Calculated properties

SevenNet-0 (machine-learned potential) predicts that YGeBi [Cmcm] has a formation energy of -0.57 eV per atom.
DFT-HSE06 gives Ir on the Rh site (12-fold site) in LaRh6Sn4 [P-6m2] (1 in 18) a density of states within about 0.4 eV of the Fermi level of 0.328 states/eV per atom.
DFT-HSE06 gives the (100) surface of SrZn2InGa [I4mm] (8.8 Å film) (remark: doubtful: it includes the strain energy of another functional's geometry) a surface energy of 0.84 J/m².
AM05 gives Zn3CdGe2Pb2As8 [C2] a density of states within about 0.4 eV of the Fermi level of 0.159 states/eV per atom.
PET-MAD-S 1.6 (machine-learned potential) predicts that YPdBC [P4/nmm] has a bulk modulus of 148 GPa.
BLYP gives a (0 1 0)-oriented surface of Ti3AuAl2 [Cmmm] (11.7 Å film) a work function of 3.72 eV.
HSE12s gives a (1 1 0)-oriented surface of YScRhPt [P4mm] (7.0 Å film) a computed band gap of 0.00 eV.
optPBE-vdW gives ordered CoGe0.625Si0.375 [R3] a density of states within about 0.4 eV of the Fermi level of 0.552 states/eV per atom.
HSEsol predicts that a neutral Fe antisite on the Ta site in K3Ta2FeO9 [P-3m1] (30-atom cell) has a computed widest gap near the Fermi level of 0.457 eV, a computed gap between filled and empty levels of 0.000 eV, a net spin moment of the cell of 13 μB and a largest spin moment on one atom of 4.055 μB.
DFT (LDA) predicts that the (11-20) surface of ScAu2AgGa2 [P-3m1] (8.9 Å film) (remark: doubtful: it includes the strain energy of another functional's geometry) has a surface energy of 1.38 J/m².
DFT-r2SCAN predicts that a neutral P vacancy in BaPtP2 [P2/m] (32-atom cell) has a mean outward shift of the defect site's first shell of neighbours of -0.007 Å and a largest shift of a host atom of 0.316 Å.
PBEsol+DMFT predicts that Co2PtAl4 [C2/m] has a largest lasting moment of a d shell in the paramagnet of 0.098 μB, a largest instantaneous moment of a d shell of 1.312 μB and a mass enhancement of the quasiparticles of 1.235.